Simulation summary

With transition-state theory on r2SCAN+rVV10, we obtain for the reaction Ru(tmm)(CO)3 → Ru(tmm)(CO)2* + CO* (Ru(tmm)(CO)3 = tricarbonyl(trimethylenemethane)ruthenium) at a full inhibitor layer of benzenethiol (bound by PhSH → C6H5* + S* + ½ H2; 1.9 per nm²) on clean Ru(0001) surface (1.57 nm² supercell, gas pressure 10 Pa) (remark: not checked against measurements; from a constrained structure, not a true saddle; the inhibitors move aside, over an unknown barrier; the top may be a constrained point on the way into the layer; with estimated vibrations) an activation energy of the reaction from the adsorbed state, from the local Arrhenius slope at 250 °C of 1.19 eV, a log₁₀ of the Arrhenius prefactor for the surface reaction starting from the adsorbed state, in s⁻¹, at 250 °C of 12.8, a lg(k/s⁻¹) for the reaction starting from the adsorbed state, 250 °C of 1.3, a log10(k_rev/s⁻¹) at 250 °C of -5.2 and a log10 of the probability of reaction per gas-surface collision at 250 °C of -11.2.
With transition-state theory on rev-vdW-DF2//r2SCAN+rVV10, we obtain for the reaction N-H* + Ru(dmpd)2 → N-Ru(dmpd)* + Hdmpd (Ru(dmpd)2 = bis(2,4-dimethylpentadienyl)ruthenium) at a full inhibitor layer of acetic acid (bound by AcOH + NH2* → C2H3O2* + NH3; 4.3 per nm²), less one molecule per cell, on a-Si3N4 surface bearing 4.3 NH2 groups and 4.3 NH groups per nm² (1.16 nm² supercell, gas pressure 10 Pa) (remark: not checked against measurements; a spectator ligand has slipped on or left its metal; its edge-sharing tetrahedra may be unusually reactive; one patch of a glass that a learned potential made; the slab has a lower form; with estimated vibrations) an activation energy of the reaction from the adsorbed state, from the local Arrhenius slope at 250 °C of 2.94 eV, a lg(k/s⁻¹) for the reaction starting from the adsorbed state, 250 °C of -15.4, a log10(k_rev/s⁻¹) at 250 °C of 4.7 and a log10 of the probability of reaction per gas-surface collision at 250 °C of -28.6.
With transition-state theory on HSE06-D3(BJ)//r2SCAN+rVV10, we obtain for the reaction O-H* + BuCHCH2 → O-(BuCHCH2·H)* (BuCHCH2 = 1-hexene) on amorphous SiO2 with 4.1 OH per nm² (1.45 nm² cell, gas at 10 Pa) (remark: r2SCAN+rVV10 missed its lab check on sticking probabilities; a higher saddle may lie on the way; an unconfirmed saddle; an upper limit; from a constrained structure, not a true saddle; one patch of a glass that a learned potential made; the slab has a lower form) an activation energy of the reaction from the adsorbed state, from the local Arrhenius slope at 250 °C of 1.57 eV, a lg(k/s⁻¹) for the reaction starting from the adsorbed state, 250 °C of -2.5, a log10(k_rev/s⁻¹) at 250 °C of -4.8 and a log10 of forward reaction events per site per second at 250 °C, disregarding the reverse reaction of -8.6.
With transition-state theory on r2SCAN+rVV10, we obtain for the reaction Hf(NEtMe)4 → C12H31HfN4* + H* (by C-H scission; Hf(NEtMe)4 = tetrakis(ethylmethylamido)hafnium) at a full inhibitor layer of aniline (bound by aniline → C6H6N* + ½ H2; 2.0 per nm²), less one molecule per cell, on clean W(110) surface (1.48 nm² supercell, gas pressure 10 Pa) (remark: not checked against measurements; an unconfirmed saddle; with estimated vibrations) an activation energy of the reaction from the adsorbed state, from the local Arrhenius slope at 250 °C of 0.30 eV, a log₁₀ of the Arrhenius prefactor for the surface reaction starting from the adsorbed state, in s⁻¹, at 250 °C of 13.1, a lg(k/s⁻¹) for the reaction starting from the adsorbed state, 250 °C of 10.2, a log10(k_rev/s⁻¹) at 250 °C of 3.2 and a log10 of the probability of reaction per gas-surface collision at 250 °C of 0.0.
Calculations on the reaction O-H* + Hf(NMe2)4 → O-Hf(NMe2)3* + HNMe2 (Hf(NMe2)4 = tetrakis(dimethylamido)hafnium) on hydroxylated m-HfO2(-111) (2.3 terminal OH/nm², 2.3 bridging OH/nm²) (1.31 nm² supercell, gas pressure 10 Pa) with transition-state theory on r2SCAN+rVV10 (remark: this method missed its lab check on sticking probabilities) yield an activation energy of the reaction from the adsorbed state, from the local Arrhenius slope at 250 °C of 0.20 eV, a log₁₀ of the Arrhenius prefactor for the surface reaction starting from the adsorbed state, in s⁻¹, at 250 °C of 12.7, a lg(k/s⁻¹) for the reaction starting from the adsorbed state, 250 °C of 10.8, a log10(k_rev/s⁻¹) at 250 °C of 11.0 and a log10 of the probability of reaction per gas-surface collision at 250 °C of 0.0.
Calculations on the reaction O-H* + Hf(NMe2)4 → O-Hf(NMe2)3* + HNMe2 (Hf(NMe2)4 = tetrakis(dimethylamido)hafnium) at a full inhibitor layer of acetic acid (bound by AcOH + OH* → C2H3O2* + H2O; 5.4 per nm²) on amorphous Al2O3 surface with an OH density of 7.2 nm⁻² (1.11 nm² supercell, gas pressure 10 Pa) with transition-state theory on HSE06-D3(BJ)//r2SCAN+rVV10 (remark: not checked against measurements; one patch of a glass that a learned potential made; the reference layer relaxed to a lower form; the slab has a lower form; with estimated vibrations) yield an activation energy of the reaction from the adsorbed state, from the local Arrhenius slope at 250 °C of 2.22 eV, a lg(k/s⁻¹) for the reaction starting from the adsorbed state, 250 °C of -8.2 and a log10 of the probability of reaction per gas-surface collision at 250 °C of -22.8.
With transition-state theory on rev-vdW-DF2//r2SCAN+rVV10, we obtain for the reaction [C2H6N]* + Ru(tmm)(CO)3 → [C2H6N]Ru(tmm)(CO)2* + CO (Ru(tmm)(CO)3 = tricarbonyl(trimethylenemethane)ruthenium) at a full inhibitor layer of bis(dimethylamino)dimethylsilane (bound by SiMe2(NMe2)2 → SiC4H12N* + C2H6N*; 1.1 per nm²) on clean TiN (100) facet (1.78 nm² supercell, gas pressure 10 Pa) (remark: not checked against measurements; its electronic state is in doubt; with estimated vibrations) an activation energy of the reaction from the adsorbed state, from the local Arrhenius slope at 250 °C of 1.69 eV, a lg(k/s⁻¹) for the reaction starting from the adsorbed state, 250 °C of -3.2 and a log10 of the probability of reaction per gas-surface collision at 250 °C of -20.4.
Calculations on the reaction [C2H3O2]* + Hf(MeCp)2Me(OMe) → Me* + [C2H3O2]Hf(MeCp)2(OMe)* (Hf(MeCp)2Me(OMe) = methoxo(methyl)bis(methylcyclopentadienyl)hafnium) at a full inhibitor layer of acetic acid (bound by AcOH → C2H3O2* + ½ H2; 6.7 per nm²), less one molecule per cell, on clean Cu(111) surface (1.48 nm² supercell, gas pressure 10 Pa) with transition-state theory on r2SCAN+rVV10 (remark: not checked against measurements; an unconfirmed saddle; with estimated vibrations) yield an activation energy of the reaction from the adsorbed state, from the local Arrhenius slope at 250 °C of 1.16 eV, a log₁₀ of the Arrhenius prefactor for the surface reaction starting from the adsorbed state, in s⁻¹, at 250 °C of 11.6, a lg(k/s⁻¹) for the reaction starting from the adsorbed state, 250 °C of 0.4, a log10(k_rev/s⁻¹) at 250 °C of -2.7 and a log10 of the probability of reaction per gas-surface collision at 250 °C of -12.0.